Computed values

hybrid DFT (HSE06) gives tetragonal GaIn$_{2}$As$_{3}$ in I$\bar{4}$m2 (-0.8% biaxial strain parallel to (001)) a theoretical band gap of 0.37 eV.